First-principles data

zinc-blende InP [No. 216], point defect Pb_{In}, defect charge of +1 by HSE06 hybrid DFT → onsite force constant Φ_ii of the lead atom along any direction 10.0 eV/Å²
diamond cubic Si [Fd-3m], Pb on Si's site, neutral by r2SCAN meta-GGA → onsite force constant Φ_ii of the lead atom along any direction 11.6 eV/Å²
zinc-blende GeSi [F-43m], Pb on Ge's site, ordered model, neutral by GGA-PBEsol → onsite force constant Φ_ii of the lead atom along any direction 10.7 eV/Å²